Computed values

We ran PET-OMat-S (machine-learned potential) on the (11-20) surface of TiN (space group P-6m2) (5.7 Å film) and found that its surface energy is 2.12 J/m2.

When the (111) surface of L12 AuCu3 (space group Pm-3m) (6.4 Å film) is calculated with DFT-PBE (remark: doubtful: it includes the strain energy of another functional's geometry), the surface energy is 1.35 J/m2.